Simulation summary

* RhCoAl2 (Fm-3m), Ru substituting for Co, 1 in 8: GGA-PBEsol (remark: doubtful) substitution energy -0.46 eV
* Y4Sc3InN8 (R3m, No. 160): HSE06 calculated max. energy gap near E_F 1.296 eV, calculated ε(lowest unoccupied) − ε(highest occupied) 1.296 eV
* Ta3Mo5 (Im-3m, No. 229), neutral Ta-on-Mo antisite defect (next to 8 Mo), supercell size: 32 atoms, chemical potential limit: Mo-rich: r²SCAN formation energy 0.07 eV
* Hf2ZrRhAu2Al3 (Amm2, No. 38), (010) face, slab thickness = 5.8 Å: GGA-PBEsol electronic DOS in a window of about ±0.2 eV centered on the Fermi energy 0.835 states/eV per atom
* AgInSe2 (AISe) (R-3m, No. 166), Cd-on-In substitution, 1 out of 7: r²SCAN unit-cell edge length a 3.969 Å, unit-cell edge length c 19.76 Å, mean distance between the dopant and its 6 nearest neighbours 2.842 Å, relative change in volume per atom -0.438 %
* Sc4Rh2NiGa (R-3m, No. 166): GGA-PBEsol lowest zone-centre optic mode frequency (negative when imaginary) 87.70 cm-1
* hR24-WB3 (R-3m), (10-10) surface, 7.5 Å film: r2SCAN+SOC electronic DOS in a window of about ±0.2 eV centered on the Fermi energy 0.296 states/eV per atom
* Bi2OS2 (Ibam, No. 72), Pb-on-Bi substitution, 1 out of 12: LDA (remark: doubtful: it includes the strain energy of another functional's geometry) substitution energy 0.71 eV